DFT results

| Compound | Space group | System | Functional | Remark | Theoretical energy gap [eV] |
|---|---|---|---|---|---|
| Sn5SSe3Te | R3m | - | HSE | - | 0.3 |
| InAgTiZr | #99 | at the lattice parameters of ZrTiCuIn | mBEEF | - | 0.0 |
| CuSc₃O₆ | #2 | (010)-plane biaxial strain: +1.5% | r²SCAN | doubtful: two programs disagree under PBEsol | 1.0 |
| CaNi3B | P4mm | on the lattice of CaPt3B | HSE | - | 0.0 |